compound & space group & method & volume [Å^3/atom] \\
\hline
Be$_2$HgSSe$_2$ & Cmc2$_1$ & vdW-DF3-opt2 & 19.4 \\
Ta$_5$V & P4/mmm & GGA-PBEsol & 16.9 \\